DFT results

With HISS, we obtain for Y2Sc4Ge3O2 in I4/mmm a D(E) averaged from about 0.4 eV below to about 0.4 eV above E<sub>F</sub> of 0.398 states/eV per atom.
With r2SCAN+rVV10, we obtain for an As<sub>Bi</sub><sup>0</sup> center in SrBiAs in Cmcm (30-atom host supercell, chemical potentials taken from the elemental phases) (remark: doubtful: the cells may differ in a second way, such as a distortion that only some of them made, so their differences needn't come from the stated change) an E<sub>form</sub> of -0.03 eV.